DFT results

With ωB97M-V with measured sublimation enthalpies, we obtain for the reaction MoO2Br2(g) + 2/9 (CH3)3CNH2(g) → Mo(s) + 8/9 CO2(g) + 1/9 N2(g) + 2 HBr(g) + 2/9 H2O(g) (remark: this method missed its lab check) a 298 K reaction enthalpy of 0.08 eV.
With r²SCAN+rVV10, we obtain for acetic acid adsorbed on (3 NH2 + 1 NH3) per 4 top Al atoms on AlN(0001) (1.00 nm² cell) (remark: the polar slab has an unscreened field) a dipole moment change per cell upon adsorption (positive end outward = positive) of -0.17 e Å, a zero-point energy correction to the adsorption energy of 0.01 eV and a ΔS_ads (harmonic, 250 °C, 1 bar) of -160 J/(mol K).
Calculations on the gas-phase dissociative electron attachment e⁻ + Cu(hfac)(vtms) → Cu(hfac)⁻ + SiMe3(vinyl) (hfac: hexafluoroacetylacetonato, vtms: vinyltrimethylsilane) with B2GP-PLYP-D3(BJ)//ωB97X-D3(BJ) (remark: not checked against measurements) yield a thermodynamic threshold (T = 0 K) of 0.52 eV.
With BEEF-vdW on rescaled rev-vdW-DF2 geometries, we obtain for W in place of one Ru atom 2.1 Å below the Al/Ru-terminated RuAl(110) surface (remark: the same calculation in rev-vdW-DF2 missed its lab check on pure metals) a substitutional formation energy E_form (W supplied by solid tungsten, Ru removed to solid ruthenium) of 0.51 eV and a ΔE_seg (this site minus the equivalent site at 4.2 Å depth) of -0.83 eV.